First-principles data

AuBa<sub>2</sub>As(321) slab (Fm-3m) by r2SCAN -> surface energy per unit area 0.5 J m-2
ScNiSe (Immm) by r2SCAN+rVV10 -> density ρ 5.42 g/cc, energy relative to competing phases 81 meV/atom, cohesive energy per atom 5.15 eV atom⁻¹, density of states at the Fermi energy 0.35 per eV per atom
AlBiO<sub>3</sub> (Pna2<sub>1</sub>), spin polarization neglected by r2SCAN -> density ρ 5.77 g/cc, cohesive energy per atom 5.10 eV atom⁻¹ [measured: AlBiO3 (perovskite, R3c): density 8.201 g/cm³ (from unit-cell volume)]
MoZrBC (Cmcm) by r2SCAN -> density ρ 7.44 g/cc, cohesive energy per atom 7.02 eV atom⁻¹, density of states at the Fermi energy 0.295 per eV per atom
W<sub>4</sub>SrGe (Pmm2) by r2SCAN -> total magnetic moment per atom 0.0 Bohr magnetons per atom
Fe2Ni2Ir (Pmma) by r2SCAN -> total magnetic moment per atom 1.7 Bohr magnetons per atom
SrTiF6 (I4/m) by AFQMC on cohesion (against r2SCAN) -> AFQMC correction to E<sub>coh</sub> -0.12 eV atom⁻¹
Fe<sub>2</sub>Sc<sub>3</sub>Ge<sub>3</sub> (Cmcm), double counting: fixed, bands: r2scan, kelvin: 600 by r2SCAN+DMFT at 600 K with a fixed double counting -> DMFT magnetic-ion character of the band-edge states (lesser of the two edge values, 0 if there is no gap or a broad band defines it) 0.00 %
Ti2TaN2 (C2/m) by r2SCAN -> volume per atom 11 Å³/atom
Sr2AuHg (Fm-3m), species: Cd Mg Pd Sr Zn by r2SCAN+rVV10 -> energy given off on taking up solid Cd 0.32 eV per Cd atom, first-step cadmium uptake by weight of starting material 19.6 %, exothermicity of the reaction with Mg(s) 0.25 eV per Mg atom, first-step magnesium uptake by weight of starting material 4.2 %, energy given off on taking up solid Pd 0.74 eV per Pd atom, first-step palladium uptake by weight of starting material 18.6 %
In<sub>2</sub>Pt<sub>5</sub>Ba (Pnnm) by r2SCAN -> volume per atom 20 Å³/atom
MnSr<sub>3</sub>AsF<sub>5</sub> (R-3m) by LDA+U -> spin-spiral twist rate from the generalised Bloch theorem 244 ° per nm
Zn<sub>2</sub>MnHf (P3m1) by r2SCAN -> maximum on-site magnetic moment 3.95 μ_B, spontaneous magnetization 0.49 T, Fermi-level spin polarization magnitude 24 %, energy of the lowest non-ferromagnetic order relative to the ferromagnetic state 9 meV per magnetic atom
GaLuO (P2<sub>1</sub>/c) by r2SCAN -> ΔH<sub>f</sub> -2.3 eV atom⁻¹
ZnGeSb2 (R3m), start: HSE06 by G0W0 from HSE06 with spin-orbit coupling -> energy margin of the class assignment at the G0W0 level 0.01 eV, signed inversion gap at the G0W0 level (negative when bands are inverted) -0.01 eV, lasting inversion energy from one-shot GW -0.01 eV
elemental ruthenium (Ru) by derived from the RPA on the volume (on r2SCAN's orbitals) -> ρ<sub>RPA</sub> 12.31 g/cc [measured: density 12.2 g/cm³ (hcp, 293 K)]
TiPd<sub>3</sub>S<sub>4</sub>(111) slab (Pm-3n) by PBEsol (remark: perhaps lowered by a distortion) -> surface energy per unit area 0.2 J m-2
MoNbAlO<sub>7</sub> (P2<sub>1</sub>2<sub>1</sub>2) by PET-MAD, harmonic, on a structure that the potential relaxed and DFT didn't -> lowest zone-center optical phonon frequency (MLIP, imaginary shown as negative) -144 cm⁻¹, MLIP highest zone-center phonon frequency without the non-analytical correction 956 cm⁻¹, lowest phonon frequency at cell-doubling wavevectors from a machine-learning potential (negative if imaginary) -144 cm⁻¹, wavenumber of the largest imaginary mode from a machine-learned force field (written as negative, 0 if absent) -144 cm⁻¹, maximum phonon frequency (machine-learning potential) 961 cm⁻¹
TiLa<sub>2</sub>O<sub>5</sub> (Pnma) by r2SCAN+U -> density ρ 5.43 g/cc [measured: density 5500 kg/m³]
half-Heusler NiScSb(210) slab, spin polarization neglected by r2SCAN -> surface energy per unit area 1.6 J m-2
CrFeAl10 (P312), double counting: fixed, bands: pbesol, kelvin: 600 by PBEsol+DMFT at 600 K with a fixed double counting -> DMFT magnetic-ion character of the band-edge states (lesser of the two edge values, 0 if there is no gap or a broad band defines it) 0.00 %
CuRu<sub>2</sub>Mo (Cmcm) by r2SCAN (remark: the magnetic order is undecided) -> total magnetic moment per atom 0.1 Bohr magnetons per atom
Al<sub>5</sub>O<sub>3</sub>N<sub>3</sub> (Pmm2) by HSE06 -> calculated E<sub>g</sub> (direct) 5.18 eV
Pd<sub>6</sub>Ni<sub>2</sub>H(111) slab (Fm-3m) by r2SCAN -> WF 5.0 eV
Na<sub>3</sub>SbTeSe<sub>3</sub> (R3m) by r2SCAN+rVV10 -> total magnetic moment per atom 0.0 Bohr magnetons per atom
Hf3Cr3Si3H2 (Pmmn), u: 5.7, double counting: fixed, bands: r2scan, kelvin: 600 by r2SCAN+DMFT at 600 K with U = 5.7 eV and a fixed double counting, paramagnetic -> DMFT-calculated electronic gap of the paramagnet 0.0 eV, largest long-lived local moment along one axis in paramagnetic DMFT 0.87 μ_B, max. local √⟨m_z²⟩ (DMFT) 2.10 μ_B
SnPd<sub>6</sub>GeSb (P-6) by r2SCAN -> calculated bandgap 0.0 eV
Al<sub>4</sub>ZnCrTi<sub>2</sub> (P4/mmm) by PBEsol -> calculated bandgap 0.0 eV
Fe<sub>3</sub>ReY<sub>2</sub> (P6<sub>3</sub>/mmc) by r2SCAN -> B<sub>0</sub> 106 GPa
Zr<sub>2</sub>Te<sub>5</sub> (Pmma) by r2SCAN+rVV10 -> density ρ 5.85 g/cc, energy relative to competing phases 93 meV/atom, cohesive energy per atom 4.33 eV atom⁻¹, density of states at the Fermi energy 0.04 per eV per atom
Ti3Ta3Mn6Ge5Si (P-62m) by r2SCAN (remark: the magnetic order is undecided) -> energy of the lowest non-ferromagnetic order relative to the ferromagnetic state 0.0 meV per magnetic atom
HfLa<sub>2</sub>O<sub>5</sub>(111) slab (C2/c) by r2SCAN -> surface energy per unit area 1.2 J m-2